Computed values

Calculations on holes in Zn2SnGeN4 [Pmn21] with HSE06+SOC yield a maximum PF/τ at 300 K of 7.7 ×10¹⁰ W/(m K² s), a maximum PF/τ at 600 K of 28 ×10¹⁰ W/(m K² s) and a maximum PF/τ at 900 K of 54 ×10¹⁰ W/(m K² s).
With r2SCAN, we obtain for Mn [I-43m] (remark: without LO-TO splitting) a maximum zone-center phonon frequency (no LO-TO splitting) of 298 cm⁻¹.
Calculations on SSe2Sr3 [No. 164] (calculated at 300 K) with r2SCAN+rVV10 yield a frequency at 50% cumulative lattice thermal conductivity for 100 nm grains of 79 cm⁻¹ and a frequency at 90% cumulative lattice thermal conductivity for 100 nm grains of 125 cm⁻¹.
Calculations on Sr3In11 [Immm] with r2SCAN yield a resistivity temperature coefficient α at 300 K of 0.34 % per K, a ρ(77 K) of 8.4 μΩ·cm, an electrical resistivity ρ at 300 K of a 8 nm wire oriented along the most favourable of the three axes of 56 μΩ·cm, a current-weighted average electron MFP ⟨ℓ⟩ at 300 K of 6.2 nm, a τ_Drude (300 K) of 7.0 fs and a Wiedemann–Franz electronic thermal conductivity at 300 K of 20 W/m·K.
Calculations on 51R-silicon carbide with r2SCAN yield a maximum TSM electromechanical coupling k² of 0.0 %, a maximum effective transverse piezoelectric coefficient e31,f of 0.01 C/m² and a maximum thin-film energy harvesting figure of merit of 0 GPa.
Calculations on Na8O6U [No. 148] with r2SCAN+rVV10 (remark: may be too low, without LO-TO splitting) yield a highest phonon frequency ω_max of 603 cm⁻¹.
Calculations on Cu2GeHgS2Te2 [No. 42] with r2SCAN yield a phonon contribution to the Helmholtz free energy (T = 50 K) of 26 meV atom⁻¹, a phonon contribution to the Helmholtz free energy (T = 100 K) of 19 meV atom⁻¹, a phonon contribution to the Helmholtz free energy (T = 200 K) of -6 meV atom⁻¹, a phonon contribution to the Helmholtz free energy (T = 298 K) of -43 meV atom⁻¹, a phonon contribution to the Helmholtz free energy (T = 600 K) of -198 meV atom⁻¹ and a phonon contribution to the Helmholtz free energy (T = 1000 K) of -463 meV atom⁻¹.
Calculations on mobile holes (h⁺) in Bi2O10Te2W [No. 15] with r2SCAN+SOC yield a Seebeck coefficient at 300 K and a carrier concentration of 1e+18 cm⁻³ of 578 μV K⁻¹, a Seebeck coefficient at 300 K and a carrier concentration of 1e+19 cm⁻³ of 382 μV K⁻¹, a Seebeck coefficient at 300 K and a carrier concentration of 1e+20 cm⁻³ of 196 μV K⁻¹ and a Seebeck coefficient at 300 K and a carrier concentration of 1e+21 cm⁻³ of 73 μV K⁻¹.